Computed values

| compound | symmetry | functional | density of states at the Fermi level [per eV per atom] |
|---|---|---|---|
| radium americium oxide (Ra₄AmO₅) | I4, tetragonal | r2SCAN | 0.14 |
| La-Ni compound La₇Ni₃ | P6₃mc, hexagonal | r2SCAN | 0.95 |
| barium nickel carbide (Ba₄Ni₃C₅) | C2/m, monoclinic | r2SCAN | 0.30 |
| titanium vanadium selenide (TiVSe₄) | C2/m, monoclinic | r2SCAN+rVV10 | 0.27 |